Calculations on Cu2NiSc3 [Cmmm, no. 65] with DFT-PBEsol yield a Debye characteristic temperature from elastic data of 382.9 K.